Crystal & Symmetry & System & Functional & Remark & Highest-frequency Γ mode without LO–TO splitting [cm^-1] \\
\hline
BaSn2Te3 & P-3m1, #164 & - & DFT-PBEsol & without LO-TO splitting & 133 \\
Na2LaScSeS3 & Pm, #6 & under biaxial strain of +2% in the (010) plane, other dimensions fixed & DFT-r2SCAN & without LO-TO splitting & 271 \\
ZrSnO4 & Cmmm, #65 & - & PET-OMAD-S (machine-learned potential) & without LO-TO splitting & 734 \\
Rh3Ga2Al & P4/mmm & - & DFT-HSE06 & without LO-TO splitting & 358 \\
V2Fe & Fddd, #70 & - & DFT-HSE06 & without LO-TO splitting & 357 \\
BaYAgSe3 & Cmcm, #63 & - & DFT-r2SCAN & without LO-TO splitting & 192 \\
Na2CaHfTe4 & P2/m & -1.6% biaxial strain in the (001) plane & DFT-PBEsol & without LO-TO splitting & 215 \\
calcium thioaluminate (CaAl2S4) & R-3m, #166 & shear strain of +4.5% between the [1-100] and [0001] directions & rVV10 & without LO-TO splitting & 568 \\
MoCo & P4/mmm, #123 & ε_biax = -2% in the (001) plane & DFT (LDA) & without LO-TO splitting & 252 \\
Hf2TiSe6 & P-3m1 & on the lattice of Hf2TiS6 & r2SCAN+D3(BJ) & without LO-TO splitting & 318 \\
RbSbCl3F & P1, #1 & - & DFT-HSE06 & without LO-TO splitting & 539 \\
CrGa2S4 & P-3m1, #164 & ε_biax = -1.5% in the (0001) plane & r2SCAN+rVV10 & without LO-TO splitting & 382 \\
Y2SeO5 & Aem2 & - & SevenNet-l3i5+D3(BJ) (machine-learned potential) & without LO-TO splitting & 792 \\
AgS2 & Pa-3, #205 & - & DFT-PBEsol & without LO-TO splitting & 534 \\
In2BiSbS6 & Pmn21, #31 & under biaxial strain of +1.5% in the (100) plane, other dimensions fixed & DFT-PBEsol & without LO-TO splitting & 304 \\
FeAlO4 & P21/c, #14 & - & DFT-PBEsol & not the ground state; without LO-TO splitting & 770 \\
half-Heusler ZrRuTe & - & +1.6% uniaxial strain parallel to [111] & DFT-PBEsol & without LO-TO splitting & 214 \\
H3OCl & R3m, #160 & - & rVV10 & without LO-TO splitting & 2842 \\
Rh2Ni2Mg3In & Fmmm, #69 & ε_biax = -1.5% in the (100) plane & DFT-PBEsol & without LO-TO splitting & 356 \\
ordered BaGa0.5Al0.5 & R3m, #160 & ε_biax = +3% in the (0001) plane & DFT-HSE06 & without LO-TO splitting & 270 \\
ZnPdP & F-43m, #216 & - & DFT-HSE06 & without LO-TO splitting & 218 \\
Y2Se2Te & Immm, #71 & - & DFT (LDA) & without LO-TO splitting & 208 \\
Mg2CdS3 & Cc, #9 & with the lattice vectors of Mg2ZnS3 & DFT-PBEsol & without LO-TO splitting & 400 \\
Y3Ru2Ni & P4/mmm, #123 & under biaxial strain of +2% in the (110) plane, other dimensions fixed & SevenNet-0 (machine-learned potential) & without LO-TO splitting & 183 \\